Simulation summary

formula & space group & system & method & remark & electron band mass [m_e] & measured \\
\hline
W3MoS4Se4 & Pm & +0.75% uniaxial strain along [010] & GFN1-xTB (tight binding) & doubtful & 0.94 & - \\
LiBiO3 & R-3c & on the lattice of LiNbO3 & DFT (PBEsol) & - & 0.57 & - \\
HfZrSn2O8 & C2/m & - & WC & - & 0.32 & - \\
CeOTe & F-43m & - & AM05 & doubtful & 5.30 & - \\
CdSb2TiS6 & R3 & - & PBEsol+U & - & 0.58 & - \\
ZrSnS2Se2 & P3m1 & +1% uniaxial strain along [1-100] & PBE+D3(BJ) & doubtful & 0.43 & - \\
Pb3ZrTi2O9 & P4/mmm & - & DFT (PBEsol) & - & 0.71 & - \\
GaAlO3 & Cm & - & LAK & - & 0.34 & - \\
In3AlO6 & R3 & +1.5% biaxial strain in the (11-20) plane, other dimensions held & DFT (PBEsol) & - & 0.19 & - \\
La2BiInO6 & P-6m2 & - & RPBE & - & 0.70 & - \\
ZnGeO3 & Ibam & on the lattice of ZnSiO3 & DFT (PBE) & - & 0.34 & - \\
InAlSeTe & P3m1 & -0.8% biaxial strain in the (0001) plane & rev-vdW-DF2 & - & 0.12 & - \\
mullite-type Bi2Al4O9 & - & - & DFT (PBE) & - & 0.59 & - \\
In3AlN4 & Cm & +1.5% biaxial strain in the (001) plane & TPSS & doubtful: the gap is so narrow that the bands may be inverted & 0.04 & - \\
gamma-Si3N4 & Fd-3m & +0.8% biaxial strain in the (110) plane & DFT (PBEsol) & - & 0.38 & Si3N4 (amorphous): electron mass = 0.5 m_e (film, approximate value) \\
ZrSnS3Se & P3m1 & -1.5% uniaxial strain along [1-100] & PBE+D3(BJ) & doubtful: the gap is so narrow that the bands may be inverted & 0.44 & - \\